* Mg3MnTe4 in P-4m2: r2SCAN+rVV10 largest atomic moment 4.37 μB, magnetisation 0.00 T, lead of parallel spins over the best other order -53 meV per magnetic atom
* RbFe$_{2}$F$_{6}$ in I4$_{1}$: DFT (r2SCAN) density 3.70 g/cm³, cohesive energy 4.40 eV/atom, states at Fermi level 0.65 per eV per atom
* Re4CoSi in I422, (110) surface, no spin: DFT (r2SCAN) work function 4.7 eV
* red lead in Pbam: r2SCAN+rVV10 formation energy -1.2 eV/atom [expt.: Pb3O4 (red lead, P42/mbc): formation enthalpy -171.7 kcal/mol (298 K)]
* HgNiF$_{6}$ in R$\bar{3}$: r2SCAN+U formation energy -1.6 eV/atom
* Y2CrVO6 in P21/c: DFT (PBE) magnetic moment 0.0 μB/atom
* Cs$_{3}$W$_{5}$S$_{10}$F$_{3}$ in C2: r2SCAN+rVV10 density 6.32 g/cm³, energy above competing phases 36 meV/atom, cohesive energy 5.15 eV/atom
* LaTa$_{2}$O$_{6}$ in P4/mmm: DFT (PBE) density 7.76 g/cm³, energy above competing phases 33 meV/atom, cohesive energy 7.38 eV/atom, states at Fermi level 0.37 per eV per atom
* tribarium silicate in I4/mcm, gap: G0W0, wavelength: 589, thickness: 500: an independent-particle absorption spectrum (r2SCAN, shifted to G0W0's gap) computed height of the onset of absorption above the band gap 0.53 eV, refractive index at 589 nm 1.83, birefringence at 589 nm 0.009
* La$_{3}$Tl in Pm$\bar{3}$m: DFT (r2SCAN) density 7.88 g/cm³, energy above competing phases 3 meV/atom, cohesive energy 3.79 eV/atom, states at Fermi level 1.13 per eV per atom
* YBi$_{2}$Cu$_{2}$O$_{4}$Se$_{2}$ in I4/mmm: r2SCAN+rVV10 density 7.80 g/cm³, energy above competing phases -62 meV/atom, cohesive energy 4.72 eV/atom, states at Fermi level 0.20 per eV per atom
* RhTeCl in P6$_{3}$mc: r2SCAN+D4 formation energy -0.7 eV/atom